Computed values

Calculations on a neutral Ga_i center in GaPd5Y (space group P4/mmm, #123) (28-atom host supercell, chemical potentials taken from the elemental phases) with optPBE-vdW yield a formation energy E_f of -1.69 eV.
Calculations on a neutral Al vacancy (site 2 of 2) in Ti2TaRu6Al3 (space group P-3m1) (36-atom cell, from the pure elements) with PET-OMat-S (machine-learned potential) yield a formation energy E_f of 4.75 eV.
Calculations on a neutral Si vacancy (site 7 of 10) in SnSi10C (space group Pm) (48-atom cell, from the pure elements) with DFT (LDA) (remark: doubtful: it includes the strain energy of another functional's geometry) yield a formation energy E_f of 3.50 eV.
Calculations on a neutral W-on-Nb antisite (site 2 of 2) in Zr2Nb2WC5 (space group Cm) (30-atom cell, from the pure elements) with TM (remark: doubtful: it includes the strain energy of another functional's geometry) yield a formation energy E_f of 1.37 eV.
Calculations on a neutral Cu interstitial in Bi2Sb4SeTe8 (space group P3m1) (45-atom cell, from the pure elements) with HSE06+D3(BJ) (remark: doubtful: it includes the strain energy of another functional's geometry) yield a formation energy E_f of 0.77 eV.
With PET-OMat-S (machine-learned potential), we obtain for a neutral Ga_Ge center in GaYGe (space group P3m1, #156) (24-atom host supercell, chemical potentials taken from the elemental phases) a formation energy E_f of -0.16 eV.
Calculations on a neutral V_Na center in ZnNaSO4F (space group C2/c, #15) (32-atom host supercell, chemical potentials taken from the elemental phases) with MACE-MPA-0+D3(BJ) (machine-learned potential) yield a formation energy E_f of 4.69 eV.
With DFT (r2SCAN), we obtain for a neutral S vacancy (site 4 of 5) in Pb3Cd3S5Se (space group P1) (24-atom cell, from the pure elements) a formation energy E_f of 2.47 eV.
With DFT (PBEsol), we obtain for a neutral Mg_Cu center in CuIrMg4 (space group P4/mmm, #123) (24-atom host supercell, chemical potentials taken from the elemental phases) a formation energy E_f of 0.62 eV.
With DFT (r2SCAN), we obtain for a neutral Te-on-Zn antisite (site 2 of 7) in Zn7S6Te (space group R3m) (42-atom cell, from the pure elements) a formation energy E_f of 4.16 eV.
Calculations on a neutral Pd_Ge center (next to 4 Pd and 5 Pt) in Pt3PdGe2 (space group Pmc2_1, #26) (24-atom host supercell, chemical potentials taken from the elemental phases) with DFT (r2SCAN) yield a formation energy E_f of 2.05 eV.
Calculations on a neutral Th-on-Ba antisite in BaThP2O8 (space group C2/c, no. 15) (48-atom supercell, elemental reference states) with MACE-MPA-0 (machine-learned potential) yield a formation energy E_f of 1.86 eV.
Calculations on a neutral V_Sb center in Ga5As3Sb2 (space group I-4m2, #119) (30-atom host supercell, chemical potentials taken from the elemental phases) with DFT (r2SCAN) yield a formation energy E_f of 3.03 eV.
Calculations on a neutral V_O center (site 3 of 4) in Zn3CdO4 (space group P2_1, #4) (32-atom host supercell, chemical potentials taken from the elemental phases) with DFT (PBEsol) yield a formation energy E_f of 2.67 eV.
With MS-PBEl, we obtain for a neutral N interstitial in ScHf3Te8 (space group C2/m) (24-atom cell, from the pure elements) (remark: doubtful: it includes the strain energy of another functional's geometry) a formation energy E_f of 0.62 eV.
With DFT (r2SCAN), we obtain for a neutral Al-on-Sc antisite (site 2 of 2) in YSc4AlN6 (space group C2/m) (36-atom cell, from the pure elements) a formation energy E_f of 2.06 eV.